Mg4Cd4O3F12 in R3m, rhombohedral was studied in r²SCAN+rVV10, where its volume equals 12 Å³ per atom.
Si3O11P2 in P-1, triclinic was studied in r²SCAN+rVV10, where its bulk modulus equals 54 GPa, its shear modulus equals 49 GPa and its Young's modulus equals 113 GPa.
Within r2SCAN, BaPbAl4O14B4 in P-1, triclinic is found to have an elongation of the equilibrium shape of 1.86, a flatness of the equilibrium shape of 1.41, a share of the equilibrium shape on its main form of face of 34 %, a mean surface energy of the equilibrium shape of 0.50 J/m², a formation energy of a 5 nm particle of -2.775 eV per atom and a sphericity of the equilibrium shape of 0.80.
Within DD-r²SCANH with spin-orbit coupling, lithium tellurate in P4_122, tetragonal is found to have an excess of the least direct gap over the band gap by DD-r2SCANH of 0.00 eV.
Within r2SCAN, Zn4Er3Si4 in P-6m2, hexagonal is found to have a density of 7.06 g/cm³ and a states at Fermi level of 0.299 per eV per atom.
NiY2Sb2 in I-42d, tetragonal was studied in r²SCAN+rVV10, where its calculated band gap equals 0.0 eV.
A (10-11)-oriented surface of Hg2Ag2Zr15Sb in R-3m, rhombohedral was studied in r²SCAN+rVV10, where its work function equals 3.9 eV.
Mg4Li3NaSb4O16 in C2, monoclinic was studied in HSE06, where its calculated least direct gap equals 4.04 eV.
A (011)-oriented surface of CoFeTi in Imma, orthorhombic was studied in r2SCAN, where its surface energy equals 2.6 J/m².
Within r²SCAN+rVV10, rubidium tellurite in P2_1/c, monoclinic is found to have a density-of-states mass of the electrons of 3.70 mₑ, a density-of-states mass of the holes of 5.99 mₑ, an electrons' least distance to the next band, among the states near their edge of 0.00 eV, an electron mass in the lightest direction of 1.24 mₑ, an electron mass in the heaviest direction of 4.74 mₑ and a distance from the electrons' edge to the other spin's of 0.00 eV.
Within r2SCAN, GdGe39SbTe8Se31 in P1 is found to have a shear modulus of 12 GPa and a Young's modulus of 28 GPa.
Within r2SCAN, Ba2TaNbO5N in P4/nmm is found to have a volume of 14 Å³ per atom.
Within the study of adsorption in HSE06 (starting from r²SCAN's structures), a (010)-oriented surface of Hf2Si3As in Cmcm, orthorhombic is found to have an adsorption energy of H by HSE06 of -0.50 eV, an adsorption energy of OH by HSE06 of 0.21 eV and an adsorption energy of H less that of OH by HSE06 of -0.71 eV.
Within r2SCAN, Fe11Mn9Ge12 in C2/m, monoclinic is found to have a largest atomic moment of 3.50 μB, a magnetisation of 0.56 T, a size of the spin polarisation at Fermi level of 19 % and a lead of parallel spins over the best other order of -25 meV per magnetic atom.
Mg15GdPSe15 in I4mm, tetragonal was studied in r2SCAN, where its density equals 4.32 g/cm³ and its energy above competing phases equals 176 meV/atom.
Within r2SCAN, Ga2CuCa3P3S in R3m, rhombohedral (spin-restricted) is found to have a volume of 21 Å³ per atom.
Cs2TiW3O12 in R3m was studied in HSE06, where its calculated least direct gap equals 3.97 eV.
Within HSE06, RbCu9HgMnSb4S13 in P1 is found to have an energy of formation of -0.4 eV per atom.
Within r²SCAN+U, Y3MoO7 in C2221 is found to have an energy of formation of -3.4 eV per atom.
A (110)-oriented surface of CaGeWO6 in Pna2_1, orthorhombic was studied in r2SCAN, where its surface energy equals 1.1 J/m².
Within rev-vdW-DF2, NbCsOF4 in C2, monoclinic is found to have an energy of formation of -3.2 eV per atom.
MnIn30HfO48 in R-3 was studied in r2SCAN (remark: the magnetic order is undecided), where its largest atomic moment equals 4.00 μB, its magnetisation equals 0.05 T, its size of the spin polarisation at Fermi level equals 84 % and its lead of parallel spins over the best other order equals 0.0 meV per magnetic atom.
The (121) surface of BaSrSiO4 in Pnma was studied in r2SCAN, where its surface energy equals 0.9 J/m².
Within r2SCAN, Mo26Sc in Im-3m, cubic is found to have a density of 9.91 g/cm³, an energy above competing phases of -4 meV/atom, a cohesive energy of 5.58 eV/atom and a states at Fermi level of 0.46 per eV per atom.